Computed values

With r2SCAN+rVV10, we obtain for a vacuum-separated Hf0.5Zr0.5O2 (111) slab containing 5 cation planes and constructed from the non-centrosymmetric orthorhombic structure (space group Pca2_1) (polar c axis, layer-by-layer Hf/Zr ordering, NH2⁻ and H⁺ adsorbed on the positive and negative faces respectively, each at 1 per 45 Å²) (remark: the same calculation in HSE06 missed its lab check; sensitive to the arrangement of H; the k-mesh can miss a band edge) an IE from the bulk valence band edge (P⁺ face) of 6.63 eV and an ionization energy (IE) from the bulk VBM at the face with negative polarization charge of 6.42 eV.
With r2SCAN+rVV10//rev-vdW-DF2, we obtain for bond scission in Mo(NH2)Cl3* to give MoCl3* and NH2* on a β-Mo2N(001) slab terminated by Mo and N atoms (remark: the same calculation in rev-vdW-DF2 missed its lab check; may include the slab's own magnetism) a barrier height from the adsorbed reactant to the transition state of 1.35 eV.
With LDA, we obtain for HfO2:Y (Pca2₁, 6.25% cation-site substitution, 1.56% of O sites vacant for charge balance) ((001) film with ε_xx = ε_yy = -2% in the film plane, one quasirandom Hf30Y2O63 supercell, monodomain, index 1 for the long axis, index 3 for the polarization direction relative to fluorite) (remark: not checked against measurements) a second-order elastic constant C44 of 92 GPa, a second-order elastic constant C55 of 97 GPa and a second-order elastic constant C66 of 141 GPa.
With r2SCAN, we obtain for an O atom (bonded to 3 In; 2.99 Å from the defect) at an O vacancy holding one H (charge -1; as H on metal; the missing O was bonded to 2 In and 1 Ga; nearest metals In at 1.7 Å, In at 1.8 Å, In at 2.1 Å, In at 3.0 Å and In at 3.6 Å) in amorphous 4:1:1 indium-gallium-zinc oxide (remark: such values missed their lab check; a learned potential made the glass; it may ionize in a larger cell; metals trap two of the electrons, and in HSE06 such forms are almost never as stable as charge +1) a ¹⁷O QCC (C_Q) of 5.58 MHz and a quadrupolar asymmetry of 0.50.
With HSE06-D3(BJ)//r2SCAN+rVV10 with a CCSD(T) cluster correction, we obtain for the etch step (*O)2SiF2 + CH3F(g) → (*O)SiF3 + *OCH3 (CH3F breaking the Si-O back bond) on F/SiO2(0001) (α-quartz, F coverage 9.7 nm⁻²) (1.44 nm² surface cell) (remark: r2SCAN+rVV10 missed its lab check on barriers) an intrinsic activation barrier (referenced to the adsorbed reactants) of 3.03 eV, a saddle-point energy relative to the separated-reactant asymptote of 2.85 eV, a reverse barrier of 2.38 eV and an E_a,overall (largest value of later-state energy minus earlier-state energy) of 3.03 eV.
Calculations on gaseous IrO(acac) (acac: acetylacetonate) with ωB97M-V//ωB97X-D3(BJ) yield a ground-state multiplicity of 3.
Calculations on off-center N on Mo's site in Mo (Im-3m) with r2SCAN (remark: not checked against measurements) yield a ΔE_f relative to the most stable N site of 1.16 eV.
With r2SCAN+rVV10, we obtain for a free-standing (001) film of 8 cation layers cut from α-PbO2-type (Pbcn) GeO2 (indexed on a 4.3 × 5.3 × 4.8 Å cell, bare) (remark: not checked against measurements) an avg. bond length (cation layer no. 1 from the surface, top/bottom avg.) of 1.780 Å, an avg. bond length (cation layer no. 2 from the surface, top/bottom avg.) of 1.883 Å, an avg. bond length (cation layer no. 3 from the surface, top/bottom avg.) of 1.889 Å and an avg. bond length (cation layer no. 4 from the surface, top/bottom avg.) of 1.891 Å.
Calculations on the reaction Al* + TMEDA(g) → Al(TMEDA)* (TMEDA = tetramethylethylenediamine) at the added Al atom (originally bonded to 5 F) on α-AlF3(01-12) with an added AlF3 monomer (1.92 nm² surface cell) with HSE06-D3(BJ)//r2SCAN+rVV10 (remark: not checked against measurements) yield a reaction energy of the ligand's uptake of -2.63 eV.
Calculations on a coherent epitaxial Mo film on W(110) (film thickness of 2 monolayers) with r2SCAN+rVV10 yield a workfunction of 4.67 eV, a d_min between first-ML atoms and substrate W of 2.74 Å, a Bader charge per atom in the first layer of 0.11 e, an abs(m_s) per atom in the topmost layer, Hirshfeld partitioning of 0.00 μB and an E_d − E_F of the surface layer of -0.19 eV.
Calculations on CO adsorbed on the W(110) surface with RPBE//rev-vdW-DF2 (remark: the same calculation in rev-vdW-DF2 missed its lab check on binding energies) yield a ΔG of adsorption at 200 °C and a pressure of 10 Pa, harmonic adsorbate model of -0.34 eV, a ΔG of adsorption at 300 °C and a pressure of 10 Pa, harmonic adsorbate model of -0.10 eV and a ΔG of adsorption at 400 °C and a pressure of 10 Pa, harmonic adsorbate model of 0.13 eV.
Calculations on a Zn atom (bonded to 4 O; 1.78 Å from the defect) at an O vacancy (charge 0; the missing O was bonded to 1 In, 1 Ga and 1 Zn; nearest metals Ga at 1.5 Å, Zn at 1.8 Å, In at 1.8 Å, In at 3.4 Å and Zn at 3.4 Å) in a-InGaZnO4 (cooling rate 3 K/ps) with r2SCAN (remark: such values missed their lab check; a learned potential made the glass) yield a C_Q(⁶⁷Zn) of -13.3 MHz and a quadrupolar asymmetry of 0.42.
Calculations on the vapor-phase elimination of atomic Cl from GeF2Cl2 to give GeF2Cl with PBE0-D3(BJ)//ωB97X-D3(BJ) (remark: not checked against measurements) yield a BDE at 0 K of 3.86 eV.
With r2SCAN+rVV10//rev-vdW-DF2, we obtain for CNH2 adsorbed on Hf/N-terminated HfN(100) (remark: the same calculation in rev-vdW-DF2 missed its lab check; the program warned about an electronic state) a formation energy relative to CH4(g), NH3(g) and H2(g) of 2.40 eV.
Calculations on an O atom (bonded to 1 Ga and 2 Zn at 1.83 to 1.98 Å) in amorphous 1:2:1 indium-gallium-zinc oxide (melt-quench model no. 3, without defects) with LAK on r2SCAN geometries (remark: such values missed their lab check; a learned potential made the glass) yield a ¹⁷O QCC (C_Q) of -2.87 MHz.
With CCSD(T)//ωB97X-D3(BJ), we obtain for the gas-phase dissociative ionization e⁻ + MoO2Br2 → MoO2Br⁺ + Br + 2 e⁻ (remark: not checked against measurements; some of this molecule's thresholds have a large triples correction) a 0 K thermochemical threshold energy of 12.73 eV.
Calculations on a surface Al atom (bonded to 6 Ni and 4 Al, and to O of the adsorbate; 0.1 Å above the adsorbate-free surface's top heavy atom) beside intact adsorbed H2O on clean NiAl(110) surface (1.08 nm⁻² coverage) with RPBE ΔSCF on r2SCAN+rVV10 geometries (remark: its lab check passed, but had no case like this; its calibration, in a metal, may not carry over) yield an E_B(Al 2p3/2) (E_F = 0, calibrated to one experimental line) of 72.90 eV.
With r2SCAN, we obtain for a free-standing 0.43 nm thick (001) film of TiSi2 (Fddd) (a < b < c setting, 2 atomic planes) a g(E_F), electronic density of states per atom at the Fermi level of 0.870 states/(eV atom).
Calculations on a Si-for-Zr substitution paired with a H interstitial in baddeleyite (ZrO2) (charge +1, C1 symmetry, local vibrational mode: the 5th highest of 6, mainly a stretch of O-Si) with r2SCAN (remark: its lab check passed, but had no case like this) yield an isotopic shift Δν in the harmonic approximation (³⁰Si relative to ²⁸Si at the Si atom of the defect) of -11.5 cm⁻¹ and a ¹⁶O → ¹⁸O isotope shift of the harmonic frequency for an O atom 1.65 Å from the defect Si atom of -18.7 cm⁻¹.
Calculations on the intermediate in the aqueous cleavage of the Si-H bond of Si(OH)2F-H by water (3 further explicit waters, in pure water, associative path; at this point: adduct) with B3LYP-D4/C-PCM yield a Si–H distance to the leaving group of 1.484 Å.
With r2SCAN, we obtain for the Σ3 (22-1)/(001)[1-10] asymmetric tilt grain boundary in fcc Rh a shortest Rh-Rh contact of 2.57 Å.
With r2SCAN-D4//ωB97X-D3(BJ), we obtain for the gas-phase dissociation SnH3Ph → SnH3 + Ph (remark: not checked against measurements) a BDE at 0 K of 3.00 eV.
With r2SCAN+rVV10, we obtain for the band of the antisymmetric Si-N stretch of NH bonded to two Si (mixed with the bend of SiH bonded to three N; bend of NH bonded to two Si; 9 modes per cell) on β-Si3N4(0001) with 6.0 Si-H and 6.0 NH per nm² (cell area 1.5 nm²) (remark: not checked against measurements) an IR intensity per cell with the field normal to the surface of 4.0 km/mol.
With PBE0-D3(BJ)/SMD//B3LYP-D4 with no outer waters, we obtain for the aqueous half-reaction [Cu(OH)3(H2O)]⁻ + H⁺ + e⁻ ⇌ [Cu(OH)2]⁻ + 2 H2O (remark: the same calculation in ωB97M-V/SMD missed its lab check; the method's mean absolute error on like measurements is 0.38 V) a standard redox potential (vs. SHE) of 1.05 V.